Task: estimate the HSE06 result for Ca₂VO₄ (space group #55).
Answer: lattice constant a 5.650 Å, lattice constant b 9.237 Å, lattice constant c 3.176 Å, density 3.909 g/cm³, mean distance to the nearest neighbour 2.033 Å and shortest distance between two atoms 1.831 Å

Q: What does r2SCAN give for Ra2ZrSnO6 (space group Fm-3m)?
A: The lattice constant a is 8.420 Å.

Task: estimate the r2SCAN result for ScAuIn (space group #189).
Answer: lattice constant a 7.640 Å, lattice constant c 3.632 Å, density 9.678 g/cm³, mean distance to the nearest neighbour 2.845 Å and shortest distance between two atoms 2.775 Å

Task: estimate the r2SCAN result for Ga₂AlN₂As (space group #44).
Answer: lattice constant a 3.443 Å, lattice constant b 3.473 Å and lattice constant c 14.39 Å

Q: What does r2SCAN give for SrZnGe (space group #187)?
A: The lattice constant a is 4.288 Å, the lattice constant c is 4.646 Å, the density is 5.064 g/cm³, the mean distance to the nearest neighbour is 2.782 Å and the mean distance from Ge to its 3 nearest neighbours is 2.476 Å.

Task: estimate the r2SCAN result for a lead substitutional on aluminum (Pb_Al) in Mg₆GaAl (space group #123) (1 out of 4).
Answer: lattice constant a 4.334 Å, lattice constant c 8.824 Å, mean distance from the doped site to its 12 nearest neighbours 3.155 Å and change in volume per atom 1.524 %

Task: estimate the r2SCAN result for V₅W₄Ru (space group #123).
Answer: lattice constant a 3.046 Å, lattice constant c 15.32 Å, density 12.75 g/cm³, mean distance to the nearest neighbour 2.639 Å and shortest distance between two atoms 2.626 Å

Q: What does r2SCAN give for a zinc substitutional on iron (Zn_Fe) (11-fold site) in MgFe₆P₄ (space group #187) (doped with 16.7% zinc) (remark: doubtful)?
A: The lattice constant a is 6.686 Å, the lattice constant c is 3.385 Å, the mean distance from the doped site to its 11 nearest neighbours is 2.561 Å and the change in volume per atom is 8.146 %.

Q: What does r2SCAN give for Hf10Ga6C (space group P-31m)?
A: The lattice constant a is 7.968 Å, the lattice constant c is 5.684 Å, the density is 11.77 g/cm³, the mean distance to the nearest neighbour is 2.589 Å and the shortest distance between two atoms is 2.309 Å.

Q: What does r2SCAN give for an iridium substitutional on cobalt (Ir_Co) (13-fold site) in ScTi₂Co₃ (space group #123) (1 out of 12)?
A: The lattice constant a is 3.037 Å, the lattice constant c is 9.249 Å, the mean distance from the doped site to its 13 nearest neighbours is 2.813 Å and the change in volume per atom is 1.146 %.

Q: What does r2SCAN give for Re substituting for Mn in MnPdCu4 (space group F-43m) (1 in 4)?
A: The lattice constant a is 6.726 Å, the mean distance from the doped site to its 16 nearest neighbours is 2.798 Å and the change in volume per atom is -1.318 %.

Q: What does r²SCAN+D3(BJ) give for an iron substitutional on indium (Fe_In) in beta-indium(II) selenide (1 out of 16)?
A: The lattice constant a is 4.013 Å, the lattice constant c is 16.90 Å, the mean distance from the doped site to its 4 nearest neighbours is 2.500 Å and the change in volume per atom is -1.187 %.